Within r²SCAN-D4//ωB97X-D3(BJ), gaseous HfH(NMe2)2 (name: bis(dimethylamido)hydridohafnium) (remark: not checked against measurements) is found to have a vertical ionization energy of 5.99 eV, an adiabatic ionization energy of 5.79 eV, an adiabatic electron affinity of 0.01 eV and an anion vertical detachment energy of 0.23 eV. Within CCSD(T)//ωB97X-D3(BJ), the gas-phase DEA channel Pd(O2CH) + e⁻ → Pd⁻ + O2CH (remark: not checked against measurements) is found to have a thermochemical threshold energy at 0 K of 2.62 eV. the elementary step CHCHC* + * → CHCC* + H* on Al3Ti(110) with Al termination was studied in harmonic transition-state theory on optB88-vdW//rev-vdW-DF2 (remark: the same calculation in rev-vdW-DF2 missed its lab check on barriers; the surface itself rearranges; the saddle is mainly another motion than the bond's breaking), where its log10 of the forward rate constant in s⁻¹ (200 °C) equals 0.9, its log10 of the forward rate constant in s⁻¹ (300 °C) equals 3.0, its log10 of the forward rate constant in s⁻¹ (400 °C) equals 4.5 and its log10 of the backward rate constant in s⁻¹ (300 °C, per site at unit coverages) equals 4.2. the antiphase boundary on (0 1 1) with displacement vector 1/2[1 0 0] in fluorite PtAl2 was studied in RPBE (remark: not checked against measurements), where its antiphase boundary energy equals 0.449 J/m². The band of the bend of OH bonded to Mo (mixed with the bend of OH bonded to Si; one mode per cell) at the reacting site after the step O-MoCl4* + H2O → O-MoCl3(OH)* + HCl (earlier: MoCl5 binds at O-H and loses Cl as HCl) on α-cristobalite SiO2(101) with 4.9 single silanols per nm² (1.6 nm² cell) was studied in r²SCAN+rVV10 (remark: the product may have lower forms), where its share of the named motion in the band equals 63 %. Within transition-state theory on r²SCAN+rVV10, the reaction N-H* + WF6 → N-WF5* + HF (first ligand exchange) on NH2/NH-terminated β-Si3N4(0001) (6.0 NH2 nm⁻², 6.0 NH nm⁻²) (1.50 nm² supercell) (remark: this method missed its lab check on barriers; other bonds change too) is found to have a log10 of the rate constant of crossing the barrier in s⁻¹ (from the adsorbed state, 400 °C) of 6.0. The reaction O-H* + MoO2Cl2 → O-MoO2Cl* + HCl at a full inhibitor layer of pyridine (bound by pyridine → pyridine*; 0.9 per nm²) on OH-terminated amorphous Al2O3 (7.2 OH nm⁻²) (1.11 nm² slab cell, gas phase at 10 Pa) was studied in transition-state theory on rev-vdW-DF2//r²SCAN+rVV10 (remark: not checked against measurements; one patch of a glass that a learned potential made; the slab has a lower form; with estimated vibrations), where its Arrhenius activation energy of the reaction from the adsorbed state (400 °C) equals 0.73 eV, its log10 of the rate constant of the reaction from the adsorbed state in s⁻¹ (400 °C) equals 7.7 and its log10 of the reaction probability per collision (400 °C) equals -0.1. Within r²SCAN + transition-state theory with a kT/h prefactor, an O vacancy near the interface of amorphous HfO2 on amorphous InGa3Zn2O8 (0.7 Å into the amorphous InGa3Zn2O8 from interface 1, total charge +2, reaction: H in the O vacancy + H on a nearby anion → the vacancy + H2) (remark: one path at one site in one model; the H2 is bound to the site; the reactants have a lower arrangement; not checked against measurements) is found to have a log10 of the zero-point-corrected forward rate per second (at 125 °C) of 0.9 and a log10 of the zero-point-corrected forward rate per second (at 400 °C) of 6.0. An O atom (bonded to 1 In and 2 Ga; 3.78 Å from the defect) at an O vacancy (charge 0; the missing O was bonded to 1 In and 2 Zn; nearest metals Zn at 1.4 Å, In at 1.7 Å, Zn at 1.8 Å, In at 3.2 Å and Zn at 3.5 Å) in amorphous InGaZnO4 (cooled at 270 K/ps) was studied in r2SCAN (remark: such values missed their lab check; a learned potential made the glass; the structure isn't a minimum in HSE06; the sign means little, as η is near 1), where its quadrupole coupling C_Q of ¹⁷O equals 3.19 MHz and its field-gradient asymmetry η equals 0.90. Within r2SCAN, interstitial N next to interstitial N in wurtzite GaN in P63mc (charge +2, Cs symmetry, local vibrational mode: the highest of 8 found about its light atoms, shared by the defect's N and N) (remark: the defect has a further local mode, which wasn't calculated) is found to have an isotope shift of the harmonic wavenumber (¹⁵N in place of ¹⁴N at both of the defect's N) of -44.0 cm-1 and an isotope shift of the harmonic wavenumber (¹⁵N in place of ¹⁴N at an N 1.34 Å from the defect's N) of -2.2 cm-1. Within HSE06 on r²SCAN geometries, a Ga atom (bonded to 4 O; 3.09 Å from the defect) at an O vacancy holding one H (charge -1; as H on metal; the missing O was bonded to 2 Ga and 2 Zn; nearest metals Ga at 1.3 Å, Zn at 1.8 Å, Zn at 2.1 Å, Zn at 3.2 Å and Zn at 3.4 Å) in amorphous Ga-Zn oxide (Ga:Zn = 1:1) (remark: such values missed their lab check; a learned potential made the glass; metals trap two of the electrons, and in HSE06 such forms are almost never as stable as charge +1) is found to have a quadrupole coupling C_Q of ⁷¹Ga of -14.6 MHz. A Ru atom (in C5H5Ru; bonded to 5 C, and to 4 W of the surface) of the adsorbed product of the step RuCp2 → Ru(C5H5)* + C5H5* on adsorbate-free W (110) facet (coverage 0.88 × 10¹⁴ cm⁻²) was studied in PBEsol ΔSCF on r²SCAN+rVV10 geometries (remark: not checked against measurements; the product may have lower forms; less sure for a transition metal in a compound), where its core-level Ru 3d5/2 binding-energy shift (relative to Ru bonded to 10 C in gaseous RuCp2, after adding the adsorbate-free surface's work function) equals -1.22 eV. Within LAK on r²SCAN geometries, an O atom (bonded to 2 In, 1 Ga and 1 Zn; 3.04 Å from the defect) at an O vacancy holding two H (charge +2; as one H on metal and a hydroxyl; the missing O was bonded to 2 In and 1 Ga; nearest metals In at 2.1 Å, In at 2.4 Å, Ga at 2.4 Å, Ga at 3.2 Å and Zn at 3.5 Å) in amorphous In-Ga-Zn oxide (In:Ga:Zn = 3:1:2) (remark: such values missed their lab check; a learned potential made the glass) is found to have a quadrupole coupling C_Q of ¹⁷O of -1.79 MHz. Within r2SCAN, an In atom (neighbours O at 2.11, 2.16, 2.25, 2.26, 2.35 and 2.36 Å; nearest metal In at 3.04 Å; 4.06 Å from the defect) at an O vacancy (charge +1; the missing O was bonded to 3 In; nearest metals In at 2.1 Å, In at 2.1 Å, In at 2.1 Å, Ga at 3.5 Å and In at 3.8 Å) in amorphous InGaZnO_x (In/Ga/Zn molar ratio 3/1/1) (remark: not checked against measurements; a learned potential made the glass; this method's Ga and In couplings were 30 to 70% too small in two measured radicals; the isotropic part lacks core polarization; this form is never the stable one in HSE06) is found to have an isotropic ¹¹⁵In hyperfine coupling of 73.6 MHz, a principal ¹¹⁵In hyperfine value (smallest in size) of 71.4 MHz, a principal ¹¹⁵In hyperfine value (middle in size) of 71.6 MHz and a principal ¹¹⁵In hyperfine value (largest in size) of 77.8 MHz. an antiparallel bilayer of GaS on H-MoTe2 in AbA BaaB stacking (bottom-up stacking notation, uppercase anions, strained into a commensurate 1×1 cell) was studied in r²SCAN+rVV10 (remark: not checked against measurements), where its valence band maximum relative to the vacuum above (at K) equals -5.083 eV, its share of the valence band maximum on layer 1 from the bottom equals 100 %, its share of the valence band maximum on layer 2 from the bottom equals 0.00 %, its conduction band minimum relative to the vacuum above (at K) equals -3.939 eV, its share of the conduction band minimum on layer 1 from the bottom equals 100 % and its share of the conduction band minimum on layer 2 from the bottom equals 0.00 %. Within HSE06+rVV10 on r²SCAN+rVV10 geometries, one Sn atom on free-standing monolayer 1T-TiS2 with one S vacancy in the upper face (remark: not checked against measurements) is found to have a barrier to pass through the sheet from where it lands (from above) of 2.93 eV and a barrier to pass through the sheet from where it lands (from below) of 3.01 eV. Within transition-state theory on rev-vdW-DF2//r²SCAN+rVV10, the reaction MoCl5 → MoCl4* + Cl* at a full inhibitor layer of trimethoxy(propyl)silane (bound by Si(nPr)(OMe)3 → SiC6H15O3* + ½ H2; 1.8 per nm²) on bare (111) face of platinum (1.67 nm² slab cell, gas phase at 10 Pa) (remark: not checked against measurements; from a constrained structure, not a true saddle; its electronic state is in doubt; the adsorbed precursor is ionized, so this holds only at about one per cell; the inhibitors move aside, over an unknown barrier; the product can fall back, so it assumes a further step that takes 1 s; the rate leaves out the wait in a deeper state, so may be far too fast; the top may be a constrained point on the way into the layer; with estimated vibrations) is found to have a log10 of the net rate per site in s⁻¹, ignoring competing reactions (250 °C) of 0.9, a log10 of the net rate per site in s⁻¹, ignoring competing reactions (400 °C) of -2.3 and a log10 of the net rate per site in s⁻¹, ignoring competing reactions (550 °C) of -4.4. gaseous Ir(cyclo[C(CH2)CHCHCHCH])(cod) (cod: 1,5-cyclooctadiene) was studied in ωB97X-D3(BJ), where its dipole moment equals 0.55 D. the bimolecular oxidative-addition reaction between CuI(g) and NH3(g) producing CuH(NH2)I(g) was studied in transition-state theory with Eckart tunneling on PW6B95-D3(BJ)//ωB97X-D3(BJ) (remark: the same calculation in ωB97M-V missed its lab check on rates; needs a change of spin, so may be far slower; may be far slower at low pressure; the pair may be trapped as a complex; a path in another spin may be far faster), where its log10 of the rate constant in cm³ molecule⁻¹ s⁻¹ (100 °C, triplet path, high-pressure limit) equals -49.5, its log10 of the rate constant in cm³ molecule⁻¹ s⁻¹ (200 °C, triplet path, high-pressure limit) equals -41.7, its log10 of the rate constant in cm³ molecule⁻¹ s⁻¹ (300 °C, triplet path, high-pressure limit) equals -36.4 and its log10 of the rate constant in cm³ molecule⁻¹ s⁻¹ (400 °C, triplet path, high-pressure limit) equals -32.7. Within ωB97M-V/C-PCM//B3LYP-D4, Si–N bond scission in aqueous Si(NH2)3-NHCH3, a molecular model of SiCN, by H2O with the aid of H3PO4 (associative attack at 1 molar etchant, with 3 more water molecules included explicitly) (remark: this method missed its lab check) is found to have a Gibbs energy of the product complex relative to the separated reactants (25 °C) of -115.8 kJ/mol. Within detailed balance with unit sticking on optB88-vdW//rev-vdW-DF2, Co(iPr-amd)2 adsorbed on Co(0001) (iPr-amd: N,N'-diisopropylacetamidinate) (remark: the same calculation in rev-vdW-DF2 missed its lab check on binding energies) is found to have a log10 of the desorption rate constant in s⁻¹ (200 °C) of -12.9, a log10 of the desorption rate constant in s⁻¹ (300 °C) of -6.9 and a log10 of the desorption rate constant in s⁻¹ (400 °C) of -2.7. A surface Ti atom (bonded to H and 5 N; 0.1 Å above the adsorbate-free surface's top heavy atom) beside reacted HCl (split into Cl (on Ti) and H (on Ti)) on clean TiN(100) slab (coverage 0.86 × 10¹⁴ cm⁻²) was studied in r²SCAN ΔSCF on r²SCAN+rVV10 geometries (remark: its lab check passed, but had no case like this; other products may be lower), where its core-level Ti 2p3/2 binding-energy shift (relative to the substrate's own line) equals 0.30 eV, its initial-state part of the Ti 2p3/2 shift (relative to the substrate's own line) equals 0.21 eV and its final-state (screening) part of the Ti 2p3/2 shift (relative to the substrate's own line) equals 0.09 eV. the gas-phase reaction Ir(hfac)(cod) → Ir(hfac) + cod (cod: 1,5-cyclooctadiene, hfac: hexafluoroacetylacetonato) was studied in r²SCAN-D4//PBE0-D3(BJ) (remark: not checked against measurements), where its bond dissociation enthalpy at 298 K equals 496.5 kJ/mol. Within scalar-relativistic CCSD(T), an isolated pair of neutral Pd and Te atoms (lowest electronic state found, head-on collision, by centre-of-mass energy) (remark: not checked against measurements) is found to have a distance of closest approach (at 1 eV) of 1.915 Å, a distance of closest approach (at 3 eV) of 1.838 Å, a distance of closest approach (at 10 eV) of 1.680 Å, a distance of closest approach (at 30 eV) of 1.478 Å and a distance of closest approach (at 100 eV) of 1.223 Å.